Simulation summary

[PBE0-D3(BJ)/SMD//B3LYP-D4] Ge–Si bond cleavage in GeH2(OH)-SiH3 (SiGe cluster model) by HF2⁻ and NH4⁺ in aqueous solution, 3 additional explicit water molecules, 1 M preassociated etchant, alternative associative pathway, not the lowest path found (remark: this method missed its lab check; rough, as a constrained structure stands in for a saddle; ωB97M-V's barriers for Ge and SiGe are far above those from measured etch rates): free energy of activation ΔG_act (25 °C, max. rise from reactants or any prior minimum) = 147.0 kJ mol⁻¹
[DFT-r2SCAN] amorphous InGaZnO_x (In/Ga/Zn molar ratio 3/1/2), In atom (bonded to 5 O; 3.47 Å from the defect) at an O vacancy with one H 2.0 Å away (charge -1; as H on metal; the missing O was bonded to 3 In; the metals nearest to the vacant site are In at 1.7 Å, In at 1.7 Å, In at 2.2 Å, Ga at 3.6 Å and Ga at 3.6 Å) (remark: such values missed their lab check, which had only other elements; a learned potential made the glass; metals trap two of the electrons, and in HSE06 such forms are almost never as stable as charge +1): C_Q(¹¹⁵In) = 166 MHz, EFG asymmetry parameter η = 0.12
[DFT-PBEsol] Si diffusion along the coincidence interface of Cu(111) with Si-terminated 3C-SiC(111), matched at 13:9 surface cells, rotated by 13.9°, SiC strained by -1.4% and -1.4% (remark: the same calculation in r2SCAN missed its lab check; an idealized interface): energy penalty for substitutional occupancy by Si relative to its most stable state there = 0.00 eV, ΔE(Si_Cu–V_Cu) vs. the lowest-energy Si configuration there = 1.10 eV, ΔE_int for Si (interstitial or interstitialcy, relative to the most stable Si state there) = 2.15 eV
[DFT-r2SCAN] In-Ga-O in the amorphous phase (In:Ga at. ratio 1:2), O atom (bonded to 2 In and 1 Ga; 3.14 Å from the defect) at an O vacancy (charge 0; the missing O was bonded to 2 In and 1 Ga; nearest metals Ga at 1.4 Å, In at 2.1 Å, In at 2.5 Å, Ga at 2.9 Å and Ga at 3.3 Å) (remark: such values missed their lab check; a learned potential made the glass): NQCC C_Q for ¹⁷O = 4.28 MHz, EFG asymmetry parameter η = 0.40
[DFT-r2SCAN] an O vacancy holding one H in amorphous In-Sn oxide (In:Sn = 1:1), mean over sites (remark: a learned potential made the glass; not checked against measurements): lowest elementary-step barrier for H leaving a metal to become a hydroxyl, charge +1 = 0.79 eV
[r2SCAN on HSE06 geometries] baddeleyite-type hafnium(IV) oxide, pair made of C substituting for O and W substituting for Hf, charge -1, spin 1/2, on the O site with 4 Hf at a mean 2.20 Å, about C1 symmetry, nucleus: Hf with 7 O at 2.04 to 2.27 Å, 3.43 Å from the atom with the most spin (remark: hardly checked against measurements for such a metal; the isotropic part lacks core polarization): isotropic hyperfine coupling constant of ¹⁷⁷Hf = 17.4 MHz, axial part (A∥ − A_iso)/2 of the ¹⁷⁷Hf hyperfine tensor = -0.38 MHz
[r2SCAN+rVV10 on rev-vdW-DF2 geometries] Ir(111) (clean surface), ordered monolayer of the carboxylic acid C13H23F3O2 (R-COOH → RCOO* + ½ H2, R = 12,12,12-trifluorododecyl), coverage 3.14 molecules nm⁻², 1 per surface cell (remark: not checked against measurements; a thicker slab probably binds a little more strongly): ΔE_rxn per molecule (vs uncoated surface + gas, negative if favourable) = -1.90 eV
[transition-state theory on r2SCAN+rVV10 with PBEsol's prefactor] lone Pt adatom on stepped Pd(111) at the B step (triangular microfacet) (remark: this method missed its lab check on barriers; the adatom is metastable, as it's lower once it enters or rearranges the surface; the slab's magnetism may be an artefact): per-path rate constant for interlayer hopping down the step at 25 °C = 0.74 s⁻¹, per-path rate constant for interlayer hopping down the step at 100 °C = 230 s⁻¹, per-path rate constant for interlayer hopping down the step at 250 °C = 160000 s⁻¹, per-path rate constant for interlayer hopping down the step at 400 °C = 5.9e+06 s⁻¹
[r2SCAN+rVV10] B3 (zinc blende) Zn0.67Mg0.33O with 8.33% of the anion sites substituted by Se, unstressed, disorder represented by a single Zn32Mg16O44Se4 quasirandom cell: effective coordination number of selenium = 4.0, average bond length of Se = 2.361 Å
[ωB97M-V//ωB97X-D3(BJ)] gas-phase dissociation Co(CO)(NO)(thf) → Co(NO)(thf) + CO, thf: tetrahydrofuran (remark: not checked against measurements; spin-contaminated): bond dissociation energy D_0 = 1.23 eV
[DFT-PBEsol] AlN, layered hexagonal, buckling suppressed by constraint, cation-site dopants Mg (25%) and V (12.5%), unstressed, disorder represented by a single Al30Mg12V6N48 quasirandom cell (remark: the same calculation in HSE06 missed its lab check): computed VBM–CBM gap (counting any defect levels) = 0.3 eV
[DFT-r2SCAN] P substituting for Si at the coincidence interface of C54 TiSi2(001) with Ta-terminated WC-type TaN(0001), one solute atom per 1.38 nm², matched at 7:19 surface cells, rotated by 4.2°, TaN strained by -1.2% and -1.8%, with a the shortest axis and c the longest (remark: this method missed its lab check; an idealized interface, with no sites tried inside the TaN; the host has moments that may be an artifact; the conductor would break within itself first): Rice-Wang embrittlement energy per solute atom, signed negative for embrittlers and positive for cohesion enhancers, solute ending up on the TiSi2 fracture surface = 0.13 eV, solute-induced change in the work of separation per unit area, with the solute left on the TiSi2 fracture surface = 0.02 J/m²